* OH-terminated amorphous SiO2 (4.1 OH/nm²), reaction O-H* + O-VO(OiPr)2* → (O)2VO(OiPr)* + iPrOH (later ligand exchange; following O-H* + VO(OiPr)3 → O-VO(OiPr)2* + iPrOH; the grafted V is bonded to one O of the surface), periodic surface cell, 1.45 nm²: r²SCAN+rVV10 (remark: one patch of a glass that a learned potential made) formed V-O bond length in the final state (FS) 1.82 Å